Simulation summary

an O vacancy with added 2 H near the interface of amorphous Al2O3 on amorphous SiO2 (1.7 Å into the amorphous SiO2 from interface 1) was studied in TASK (remark: one site in one model; the same calculation in HSE06 missed its lab check), where its transition level above valence band of amorphous Al2O3 (+2/0) equals 3.23 eV.